Simulation summary

ZrCuGe (Pnma, #62), r2SCAN structure, axes b < a < c by PBEsol -> mean Fermi velocity 3.61 ×10⁵ m/s
zinc-blende boron phosphide, B-site Si (SiB), charge +1, no free-carrier scattering, 1e20 defects/cm³ by HSE06 (partly with r²SCAN force constants) + T-matrix and Boltzmann transport (remark: the same calculation in r2SCAN missed its lab check on dopants that give free carriers) -> reduction of the lattice thermal conductivity at 300 K 42 %, added thermal resistivity at 300 K 1.4 m K/kW
carbon (Fd-3m, #227), He interstitial defect (He_i), in the lowest form on its migration path by PBEsol (remark: the same calculation in r2SCAN missed its lab check) -> isotropic principal value of the elastic dipole (positive if it expands the crystal) (charge 0) 11.6 eV
antipolar orthorhombic (Pbca) Hf0.5Zr0.5O2 with Al on 12.5% of the cation sites, Ge on 6.25% of the cation sites and compensating vacancies on 3.12% of the O sites, stress-free, one quasi-random Hf13Zr13Al4Ge2O62 cell by HSE06 on r²SCAN+rVV10 geometries (remark: not checked against measurements) -> calculated band gap (counting any defect levels) 5.05 eV
clean (110) surface of tungsten, bis(tert-butylimido)bis(dimethylamido)molybdenum adsorbed on a full inhibitor layer of acetylacetone (enol) (bound by Hacac → C5H7O2* + ½ H2; 2.7 per nm²), 1.48 nm² cell by transition-state theory on rev-vdW-DF2//r²SCAN+rVV10 (remark: not checked against measurements; with estimated vibrations) -> log10 of the rate constant of molecular desorption in s⁻¹ (150 °C) 12.4
ion-pair production in the gas phase (e + AlH2(OH) → AlH2⁺ + OH⁻ + e) by B2GP-PLYP-D3(BJ)//ωB97X-D3(BJ) (remark: not checked against measurements) -> thermochemical threshold energy at 0 K 10.85 eV
vanadium trialuminide(1 0 1) surface (I4/mmm, #139), outer planes as cut: V/Al/Al/Al at depths of 0.0/0.9/1.7/2.6 Å, axes: 3.8 × 3.8 × 8.3 Å by rev-vdW-DF2 (remark: not checked against measurements) -> work function 3.88 eV
NH2/NH-terminated amorphous Si3N4 (4.3 NH2/nm², 4.3 NH/nm²), reaction [C2F3O2]* + MoO2Cl2 → Cl* + [C2F3O2]MoO2Cl at a full inhibitor layer of CF3COOH (bound by CF3COOH + NH2* → C2O2F3* + NH3; 3.4 per nm²), less one molecule per cell,, 1.16 nm² cell, gas at 10 Pa by transition-state theory on optB88-vdW//r²SCAN+rVV10 (remark: not checked against measurements; its edge-sharing tetrahedra may be unusually reactive; one patch of a glass that a learned potential made; the slab has a lower form; with estimated vibrations) -> log10 of the rate constant of the reaction from the adsorbed state in s⁻¹ (400 °C) -1.9
gas-phase reaction Ga(C2H5)3 + HCl → Ga(C2H5)2Cl + C2H6 by transition-state theory with Eckart tunneling on ωB97M-V//ωB97X-D3(BJ) (remark: this method missed its lab check on rates) -> log10 of the reaction probability per collision (100 °C, high-pressure limit) -5.7, log10 of the reaction probability per collision (200 °C, high-pressure limit) -5.4, log10 of the reaction probability per collision (300 °C, high-pressure limit) -5.1, log10 of the reaction probability per collision (400 °C, high-pressure limit) -4.9
aqueous [Zr(O2)(H2O)6]²⁺, distorted dodecahedral, singlet, ligand bound by 2 O; ligand, in any protonation state: peroxide by B3LYP-D4/C-PCM with no outer waters -> highest harmonic wavenumber 3835 cm-1
gas-phase reaction HfCpCl3 + Si(OH)(OSiH3)3 → Hf(OSi(OSiH3)3)Cl3 + CpH, second reactant: a molecular model of a lone silanol; surface modeled: silica by r²SCAN-D4//ωB97X-D3(BJ) (remark: not checked against measurements) -> reaction enthalpy at 298 K 1.2 kJ/mol
isolated neutral F–Rh atom pair, lowest electronic state found, classical scattering by the repulsive part of the potential, by centre-of-mass energy by scalar-relativistic PBE0 (remark: not checked against measurements) -> momentum-transfer cross section (at 100 eV) 2.77 Å², momentum-transfer cross section (at 300 eV) 1.67 Å², momentum-transfer cross section (at 1000 eV) 0.868 Å², momentum-transfer cross section (at 3000 eV) 0.404 Å²
polar Pca2₁ ZrO2 with cation-site Sc and anion-site F fractions of 6.25% and 3.12% respectively, stress-free, one quasi-random Zr30Sc2O62F2 cell by r²SCAN+rVV10 (remark: not checked against measurements) -> Hill bulk modulus 208 GPa, Hill shear modulus 107 GPa
oxygen vacancy in amorphous In–Zn–O (In:Zn = 2:1), 23 sampled sites that can trap electrons, Fermi level at the conduction band minimum by r2SCAN (remark: a learned potential made the glass; not checked against measurements) -> share of sites whose stable charge is +2 100 %
Cl substituting for Si at the (112)[1-10] symmetric tilt grain boundary in C11b MoSi2, 1.22 solute atoms per nm² by r²SCAN + Landauer transport (remark: this method missed its lab check on pure metals' clean boundaries; may not be converged; sensitive to the cell, as the crystal has few channels) -> specific resistance added to the clean boundary's 2.4 fΩ m², specific resistance 17.3 fΩ m², mean electron reflection probability 69.2 %, Landauer conductance per area 0.04003 ×10¹⁵ S/m²
pristine (001) facet of m-HfO2, surface Hf atom (bonded to 4 O, and to Cl of the adsorbate; 0.9 Å below the adsorbate-free surface's top heavy atom) beside reacted SiMe3Cl (split into C3H9Si (on O) and Cl (on Hf)), coverage 0.95 per nm² by r²SCAN+rVV10 (remark: the surface is metastable, as it has a lower form; other products may be lower) -> shortest bond length Hf-O 1.91 Å, longest bond length Hf-O 2.11 Å, bond length Hf-Cl (to the adsorbate) 2.44 Å
Au_2/WC(0001)-W (clean surface, W-terminated), unreacted with the surface by RPBE (remark: the same calculation in r2SCAN+rVV10 missed its lab check) -> energy of the heaped or upright form less the flat-lying form 1.16 eV
AlN (wurtzite), Li content 8.33% and P content 8.33% of cation sites, stress-free, one quasi-random Al40Li4P4N48 cell by r2SCAN -> static permittivity perpendicular to c (at fixed strain) 8.79, static permittivity along c (at fixed strain) 11.35
the gas-phase dissociation Ru(CO)4(NH3) → Ru(CO)4 + NH3 by r²SCAN-D4//ωB97X-D3(BJ) (remark: not checked against measurements) -> bond dissociation energy at 0 K 0.97 eV
gaseous InMe2(NMe2)⁺, doublet, cation of: (dimethylamido)dimethylindium by ωB97X-D3(BJ) -> zero-point energy 4.148 eV
isolated neutral Ar–Ba atom pair, lowest electronic state found, spin-unrestricted by scalar-relativistic r²SCAN -> expectation value of S² (1.2 Å apart) 6.01, expectation value of S² (1.3 Å apart) 1.00, expectation value of S² (1.4 Å apart) 2.00, expectation value of S² (1.5 Å apart) 2.00, expectation value of S² (1.6 Å apart) 0.00, expectation value of S² (1.8 Å apart) 0.00
hydroxyl-covered (0001) face of alpha-Al2O3 bearing 15.3 bridged OH groups per square nanometre, surface O atom (bonded to H and Al, and to B of the adsorbate; donating 2 H bonds to O; 0.3 Å above the adsorbate-free surface's top heavy atom) beside intact adsorbed BMe3, coverage 0.73 per nm² by HSE06 ΔSCF on r²SCAN+rVV10 geometries (remark: its lab check passed, but had no case like this) -> core-level O 1s binding energy (from the vacuum level of the adsorbate-free surface, calibrated to one measured line) 536.04 eV, core-level O 1s binding-energy shift (relative to the substrate's own line) 1.88 eV
alpha-GeTe (R3m), K on Ge's site by DD-RSH-CAM -> distance from the K atom to its nearest neighbour, Te (charge -1) 3.19 Å, displacement of the K atom from the lattice site (charge -1) 0.20 Å
H elimination from adsorbed cyclo[CH2CH2CH2CH2CH2] to adsorbed cyclo[CH2CH2CH2CH2CH] plus adsorbed H on the Al-terminated Al3Ti(110) surface by rev-vdW-DF2 (remark: not checked against measurements) -> reaction energy (each species adsorbed separately) 0.53 eV